According to rev-vdW-DF2, Te_{Sn} in kesterite SnZnCu₂Se₄ (space group I4̄, tetragonal) (1 in 4) has a theoretical energy separation between the highest filled and lowest empty states of 0.029 eV. According to LDA, As substituting for S (site 6 of 7) in TiMo3S7Se (space group Pm) (1 in 28) (remark: doubtful: it includes the strain energy of another functional's geometry) has a substitutional energy of 2.22 eV. According to HSE06, NaBa3BiO6 (space group R-3c) has a theoretical width of the largest electronic gap close to E_F of 3.513 eV and a theoretical energy separation between the highest filled and lowest empty states of 3.513 eV. At the r2SCAN level, Bi substituting for Te in K2HgTe2 (space group Ibam) (1 in 12) shows a theoretical width of the largest electronic gap close to E_F of 0.561 eV and a theoretical energy separation between the highest filled and lowest empty states of 0.561 eV. At the HSE06 level, Sr_{Ba} in SnZnBa₂ (space group Fm3̄m, cubic) (1 in 16) (remark: doubtful: it includes the strain energy of another functional's geometry) shows a substitutional energy of 0.09 eV. At the r2SCAN level, Pt_{Mg}⁰ (4-fold site) in PtRhMg₆ (space group C2/m, monoclinic) (32-atom cell) shows a mean density of states in a window of roughly ±0.4 eV centred on E_F of 0.323 states/eV per atom. At the HSE06 level, Hf9BiSi5 (space group Amm2) (middle pair) shows a mean density of states in a window of roughly ±0.4 eV centred on E_F of 0.441 states/eV per atom. According to HSE06, the (101) surface of PdZnIn4 (space group P4/mmm) (7.4 Å film) has a theoretical electronic band gap of 0.00 eV. According to HISS, the (110) surface of Mg₂Si₃O₈ (space group C2/m, monoclinic) (4.7 Å film) (remark: doubtful: it includes the strain energy of another functional's geometry) has a γ_surf of 1.06 J m-2. At the rVV10 level, the (100) surface of FeCuAl (space group P4/nmm) (7.3 Å film) shows a work function of 4.22 eV. At the PBEsol+DMFT level, In_{Mo} (site 1 of 2) in V₂Mo₂S₃Te₅ (space group P3m1, trigonal) (1 in 6) shows a long-time d-shell moment in the paramagnet (maximum over sites) of 0.810 Bohr magnetons and a max. d-shell μ_inst of 2.036 Bohr magnetons. According to r2SCAN, Sn₄SeTe₃ (space group Cmmm, orthorhombic) has a lattice parameter along the a axis of 8.863 Å, a b-axis lattice constant of 12.58 Å and a c-axis lattice parameter of 4.445 Å.